{"formula": "gaseous SiBr", "case": "name: bromosilylidyne radical", "xc": "ωB97M-V//ωB97X-D3(BJ)", "contribution of silicon 3p atomic orbitals to the molecular orbital that loses an electron on vertical ionization [%]": 85, "contribution of bromine 4p atomic orbitals to the molecular orbital that loses an electron on vertical ionization [%]": 12, "√⟨r²⟩ of the orbital emptied upon vertical ionization [Å]": 1.8}
{"formula": "La1 Rh3", "sg": "R-3m", "case": "at the r2SCAN equilibrium geometry", "xc": "LAK + Boltzmann transport with a constant relaxation time", "remark": "the same calculation in r2SCAN missed its lab check on Hall coefficients for a constant mean free path", "ordinary RH at 295 K (H ∥ a, low-field limit, negative if electron-like) [×10⁻¹⁰ m³/C]": 0.887, "ordinary weak-field Hall coefficient at 295 K with the field along the c axis (negative for electron-like carriers) [×10⁻¹⁰ m³/C]": 1.68, "directionally averaged low-field Hall coefficient R0 at T = 295 K [×10⁻¹⁰ m³/C]": 1.15}
{"formula": "bare Si(111)-(2×2) with adatoms and rest atoms, with adsorbed HF", "case": "undissociated, 0.65 molecules/nm²", "xc": "r2SCAN+rVV10", "remark": "at best metastable, as a reacted form is lower in r2SCAN+rVV10", "adsorbate net charge from Bader analysis [e]": -0.11, "vacuum level shift ΔE_vac due to adsorption [eV]": 0.29}
{"formula": "monoclinic HfO2", "sg": "P21/c", "case": "Sn on Hf's site next to interstitial O, charge 0, on the O site with 3 Hf at 2.04 to 2.14 Å, atom: O with 1 O at 1.49 Å and 3 Hf at 2.17 to 2.88 Å, part of the defect", "xc": "PBEsol ΔSCF on r2SCAN geometries", "remark": "such values missed their lab check", "O 1s core-level binding energy shift relative to the average over O sites in the perfect crystal [eV]": 1.78}